Simulation summary

Compound, System, Theory, Hirshfeld charge on the Si atom [e], Least positive Hirshfeld charge on one methyl ligand [e], Most positive Hirshfeld charge on one methyl ligand [e], Hirshfeld charge on the hexafluoroacetylacetonato ligand [e], Hirshfeld spin population on the Si atom, Lowest Hirshfeld spin population on one methyl ligand
gaseous SiMe3(hfac)⁻, "doublet, anion of: (hexafluoroacetylacetonato)trimethylsilane", ωB97X-D3(BJ), 0.45, -0.15, -0.11, -1.05, 0.01, 0.00